Calculated properties

## BaCaNi (P21/m)
r²SCAN+rVV10 results
Ca quadrupolar coupling constant CQ (absolute value): 2.22 MHz
position of the highest-frequency peak in the calcium NQR spectrum: 0.428 MHz
principal component of the electric field gradient at the nickel site: 3.09 ×10²¹ V/m²
Ni-site field-gradient asymmetry parameter: 0.19
Ni quadrupolar coupling constant CQ (absolute value): 12.1 MHz
position of the highest-frequency peak in the nickel NQR spectrum: 6.10 MHz

## Fe2Ge3 (R-3c)
r2SCAN results
CIELAB lightness: 78
color coordinate a*: 0.00
yellowness (b*): 0.00
chroma in the CIE L*a*b* colour space: 1

## Ca2InSbO6 (C2/m, no. 12)
r2SCAN results
per-atom electron population of the occupied Sb(5p) states: 1.1
barycentre of the filled part of the Sb 5p band referenced to the valence band edge Ev: -4.16 eV
per-atom electron population of the occupied O(2p) states: 5.1
barycentre of the filled part of the O 2p band referenced to the valence band edge Ev: -1.76 eV

## W3MoFe8 (P3m1)
r2SCAN results
W 5d PDOS at EF (states/eV/W atom): 0.71
Mo 4d PDOS at EF (states/eV/Mo atom): 0.76
Fe 3d PDOS at EF (states/eV/Fe atom): 0.56

## TlBr5 (Cm, no. 8)
HSE06 results
computed electronic band gap: 2.60 eV

## BaMgAgSb2 (I-4m2)
r²SCAN+rVV10 results
ε2 at 3 eV excluding the intraband (Drude) term: 13
ε2 at 5 eV excluding the intraband (Drude) term: 7.6

## PtC4N2H16Cl6 (Immm)
r²SCAN+rVV10 results
per-atom electron population of the occupied N(2p) states: 3.5
barycentre of the filled part of the N 2p band referenced to the valence band edge Ev: -6.90 eV
per-atom electron population of the occupied H(1s) states: 0.6
barycentre of the filled part of the H 1s band referenced to the valence band edge Ev: -5.08 eV
per-atom electron population of the occupied Pt(5d) states: 8.0
barycentre of the filled part of the Pt 5d band referenced to the valence band edge Ev: -3.14 eV

## Sr2CaZn3 (P4/mmm, no. 123)
r2SCAN results
bare intraband plasma frequency ħω_p: 5.02 eV
smallest principal Drude plasma energy ħω_p: 4.56 eV
energy of the lowest-lying plasmon: 9.49 eV
localised surface plasmon Q factor (−ε1/ε2) for 633 nm light: 0.58
solar absorptance of an opaque sample: 31 %
visible transmittance T_vis at a film thickness of 10 nm: 40 %